Simulation summary

Cu3NiO6H6Cl2 in #166
functional: r2SCAN+U
H-site Vzz: 3.73 ×10²¹ V/m²
hydrogen electric field gradient (EFG) asymmetry parameter: 0.03
magnitude of CQ(H): 0.258 MHz
highest NQR transition frequency for H: 0.195 MHz
Cl-site Vzz: 2.23 ×10²¹ V/m²
chlorine electric field gradient (EFG) asymmetry parameter: 0.07

PtHF6 in #12
functional: r2SCAN+rVV10
mean atomic volume: 12.0 Å3/atom

Sn3In3La2 in #47
functional: DFT-r2SCAN
C44: 31.6 GPa
C55: 27.4 GPa
C66: 33.3 GPa

CoFeB in #62
functional: DFT-r2SCAN
remark: metallic, and in good metals electrons carry most of the heat
Pugh's ratio B/G: 1.84
longitudinal sound velocity: 7.42 km s⁻¹
transverse acoustic velocity: 4.16 km s⁻¹
average sound velocity: 4.63 km s⁻¹
Debye temperature θD: 662 K
minimum lattice thermal conductivity κ_min: 2.0 W/m·K

AgPd2Ca8 in #8
functional: DFT-r2SCAN
formation energy: -0.30 eV/atom

CaNaF3 in #62
functional: DFT-r2SCAN
calculated minimum direct energy gap: 7.42 eV

HfGa2F6 in #164
functional: r2SCAN+rVV10
mean Bader basin volume V_Bader of Ga: 24.4 Å³
mean Bader basin volume V_Bader of Hf: 9.8 Å³
mean Bader basin volume V_Bader of F: 16.4 Å³

Ir3Ru3W2 in #6
functional: DFT-r2SCAN
distance between the nearest ruthenium and iridium atoms: 2.68 Å
nearest-neighbour Ru–Ru distance: 2.68 Å
distance between the nearest tungsten and ruthenium atoms: 2.69 Å